DFT-LDA gives tetragonal O6 Sn1 Sr2 Zr1 [I4/m, #87] (remark: doubtful: it includes the strain energy of another functional's geometry) an energy of mixing from SrSnO3 and SrZrO3 in the I4/mcm structure of -19.84 meV/atom. DFT (PBE) predicts that Sr4ZrSn3O12 [P4/m] (remark: doubtful: the cell and its end members may not have kept one structure) has an energy of mixing from SrSnO3 and SrZrO3 in the I4/mcm structure of -10.47 meV/atom.